Simulation summary

- the reaction AlHCl2* → AlHCl* + Cl* on Ir(111): rev-vdW-DF2 (remark: this method puts whole depositions too far uphill; a bond is so stretched that an adsorbate may be little more than its pieces) ΔrE for separately adsorbed species 0.05 eV
- a-InGaZnO4 obtained at a quenching rate of 3 K ps⁻¹, Zn atom (bonded to 4 O; 3.88 Å from the defect) at an O vacancy holding one H (charge -1; as H on metal; the missing O was bonded to 1 Ga and 3 Zn; nearest metals Zn at 2.0 Å, Ga at 2.0 Å, In at 2.1 Å, Zn at 2.8 Å and Ga at 2.9 Å): r2SCAN (remark: such values missed their lab check; a learned potential made the glass; metals trap two of the electrons, and in HSE06 such forms are almost never as stable as charge +1) ⁶⁷Zn C_Q -18.1 MHz, quadrupolar asymmetry parameter ηQ 0.45
- a-HfO2 (6.7 OH/nm²), reaction O-H* + Hf(NMe2)4 → O-Hf(NMe2)3* + HNMe2 (Hf(NMe2)4 = tetrakis(dimethylamido)hafnium) at a full inhibitor layer of iodoethane (bound by EtI → C2H5* + I*; 1.7 per nm²), surface cell area 1.19 nm², p = 10 Pa: transition-state theory on ωB97M-V//r2SCAN+rVV10 (remark: not checked against measurements; crowded by its periodic images; one patch of a glass that a learned potential made; other bonds change too; with estimated vibrations) lg(r_net / s⁻¹) per site, competing pathways excluded, T = 150 °C 4.1, lg(r_net / s⁻¹) per site, competing pathways excluded, T = 250 °C 4.1, lg(r_net / s⁻¹) per site, competing pathways excluded, T = 350 °C 4.0
- the reaction NH* + O* → OH* + N* on Si-terminated tetragonal MoSi2(112): rev-vdW-DF2 (remark: not checked against measurements; the surface itself rearranges) ΔrE for separately adsorbed species 0.05 eV
- SiO2 (amorphous, low density), one Cl2 molecule, at one cell's limiting aperture, a ring window of 8 Si and 8 O atoms, centered 2.86 Å from the closest atom of the undeformed glass, nearest contact Cl–O 2.93 Å: transition-state theory on r2SCAN+rVV10 (remark: not checked against measurements; the glass is a bond-switching model; may hold only below about 10^3 Pa; uncertain by an order of magnitude or more; a real film may be far more permeable) cell-specific log10 permeability (mol/(m s Pa), dilute gas, T = 25 °C) -13.0
- gaseous SeH(iPr), name: hydrido(isopropyl)selenium: binary-encounter-Bethe (BEB) theory on Hartree-Fock orbitals with an ωB97M-V threshold (remark: not checked against measurements) total cross section for ionization by electron impact at 10 eV 0.357 Å², total cross section for ionization by electron impact at 12 eV 0.969 Å², total cross section for ionization by electron impact at 15 eV 2.29 Å², total cross section for ionization by electron impact at 20 eV 5.14 Å², total cross section for ionization by electron impact at 30 eV 9.12 Å², total cross section for ionization by electron impact at 50 eV 12.2 Å²
- polar orthorhombic (Pca21) HfO2 with Sc on 18.8% of the cation sites and compensating vacancies on 4.69% of the O sites, stress-free, one quasi-random Hf26Sc6O61 cell, lowest unconstrained path found for polarization reversal in 32 formula units: HSE06 on r2SCAN+rVV10 geometries (remark: the polar phase is strongly distorted; a more distorted form of the stress-free polar phase is lower) calculated energy gap (at the transition state) 5.49 eV
- dissociation of adsorbed WOCl2 into adsorbed WCl2 and O on W(110): r2SCAN+rVV10//rev-vdW-DF2 (remark: this method puts whole depositions too far uphill) ΔrE for separately adsorbed species -0.95 eV
- gas-phase proton-transfer reaction HfCl4 + CH3OH → Hf(CH3O)Cl3 + HCl: r2SCAN-D4//ωB97X-D3(BJ) (remark: the same calculation in ωB97M-V missed its lab check on transition metals' reaction enthalpies) reaction enthalpy ΔHr (298 K) -4.4 kJ mol⁻¹
- interstitial carbon near the 4H-SiC(1-100)/SiO2 interface, 1.1 Å into the amorphous SiO2 from interface 1, bonded to 1 C + 1 O at charge +2, bonded to 1 O + 2 Si at charge -2: TASK (remark: one site in one model; includes a wider rearrangement of the stack; the defect moves or rebonds away from this site; the same calculation in HSE06 missed its lab check) effective electron correlation energy, U_eff, of the defect in charge state +1 0.27 eV, effective electron correlation energy, U_eff, of the defect in charge state -1 0.79 eV
- gaseous In(O2CH)2⁻, singlet, anion of: bis(formato)indium: ωB97X-D3(BJ) vibrational zero-point energy 1.223 eV
- gaseous LaFCl2⁺, doublet, cation of: dichlorofluorolanthanum: ωB97X-D3(BJ) La partial atomic charge (Hirshfeld) 1.33 e, F partial atomic charge (Hirshfeld) -0.31 e, Hirshfeld charge q(Cl) per atom -0.01 e, Hirshfeld spin density on La 0.01, Hirshfeld spin density on F 0.00, Hirshfeld spin population on each Cl atom 0.50
- gas-phase ion-pair formation e⁻ + Si(vinyl)F3 → Si(vinyl)F2⁺ + F⁻ + e⁻: B2GP-PLYP-D3(BJ)//ωB97X-D3(BJ) (remark: not checked against measurements) thermodynamic energy threshold E_thr at 0 K 11.01 eV
- an isolated pair of neutral He and La atoms, lowest electronic state found, spin-unrestricted: scalar-relativistic r2SCAN expectation value of the S² operator with the atoms 0.8 Å apart 3.76, expectation value of the S² operator with the atoms 0.9 Å apart 3.76, expectation value of the S² operator with the atoms 1 Å apart 3.76, expectation value of the S² operator with the atoms 1.1 Å apart 3.76, expectation value of the S² operator with the atoms 1.2 Å apart 3.76, expectation value of the S² operator with the atoms 1.3 Å apart 3.76
- the aqueous cleavage of the B-O bond of BF2-OSi(OH)3 (a cluster model of borosilicate glass) by H3PO4, 3 further explicit waters, etchant at 1 mol/L, associative path: ωB97M-V/SMD//B3LYP-D4 (remark: this method missed its lab check) relative Gibbs energy of the pre-reactive complex (25 °C, separated reactants as zero) 10.9 kJ mol⁻¹, Gibbs free energy at 25 °C of adduct intermediate Int1 referenced to the infinitely separated reactants -32.9 kJ mol⁻¹, ΔG of the second intermediate vs. separated reactants (adduct, 25 °C) -13.4 kJ mol⁻¹, relative Gibbs energy of the post-reaction complex (25 °C, separated reactants as zero) -22.3 kJ mol⁻¹
- (21-30)-plane 180° domain wall of wz-MgTe, IDB* wall with one kink per 2.5 unit cells, moving by kink propagation: r2SCAN (remark: not checked against measurements) domain-wall energy 75.4 mJ/m², Peierls barrier of the domain wall per unit area 55.8 mJ/m², ΔP (across the wall) 86.9 μC/cm2
- BaSn (Cmcm, No. 63), r2SCAN-relaxed structure, c < a < b: r2SCAN + spin-orbit coupling + Boltzmann transport with a constant mean free path (remark: not checked against measurements) Δρ⊥/ρ0 (orbital, averaged over three axes, Bλ = 100 T·nm) 1.9 %, Δρ⊥/ρ0 (orbital, averaged over three axes, Bλ = 1000 T·nm) 99 %, orbital Δρ∥/ρ0 averaged over three axes at Bℓ = 100 T·nm 0.24 %, orbital Δρ∥/ρ0 averaged over three axes at Bℓ = 1000 T·nm 4.9 %
- gaseous BOCl2⁻, singlet, anion of: dichlorooxoboron: ωB97X-D3(BJ) vibrational zero-point energy 0.245 eV
- V_O defect in the interface region of Si4O5N2 on Si(001), 1.9 Å into the amorphous Si4O5N2 from interface 1, total charge 0, reaction: among the atoms of Si-Si + H2O, a step that breaks Si-Si and O-H and forms Si-H and Si-H: r2SCAN+rVV10 (remark: one path at one site in one model; not checked against measurements) IS energy referenced to the separated reactants, neutral site and gas-phase H2O 0.36 eV, FS energy referenced to the separated reactants, neutral site and gas-phase H2O 0.52 eV
- CaAg2Ge2 (I4/mmm, No. 139), r²SCAN geometry: r2SCAN + spin-orbit coupling ρλ along the a axis at constant λ 18.6 ×10⁻¹⁶ Ω m², ρ₀λ product along c (constant mean free path approximation) 11.9 ×10⁻¹⁶ Ω m², ρλ (constant λ, from direction-averaged σ) 15.7 ×10⁻¹⁶ Ω m²
- wurtzite gallium mononitride, F–F defect pair (F_i–F_i), charge -1, spin 1/2, about Cs symmetry, nucleus: Ga with 4 N at 1.90 to 1.97 Å, 1.9 Å from the atom with the most spin, mean of 2 alike: DD-PBE0 on HSE06 geometries (remark: the sign means little, as η is near 1) ⁶⁹Ga quadrupole coupling constant 20.8 MHz
- the reaction CHC(CF3)O* → CC(CF3)O* + H* on Rh(111): RPBE//rev-vdW-DF2 (remark: not checked against measurements) ΔrE for separately adsorbed species -0.01 eV
- one adsorbed P atom on an Cu(100) substrate: transition-state theory on r2SCAN+rVV10 (remark: this method missed its lab check on barriers) surface-diffusion hop rate per path, lowest-barrier direction, 25 °C 1.3e-07 s⁻¹, surface-diffusion hop rate per path, lowest-barrier direction, 100 °C 0.0012 s⁻¹, surface-diffusion hop rate per path, lowest-barrier direction, 250 °C 38 s⁻¹, surface-diffusion hop rate per path, lowest-barrier direction, 400 °C 12000 s⁻¹
- WSi2 (I4/mmm), free-standing 1.65 nm diameter [110] nanowire, 72 atoms per repeat, as W24Si48: PBEsol on rescaled r2SCAN geometries (remark: this method missed its lab check on elements' work functions) workfunction ϕ 4.49 eV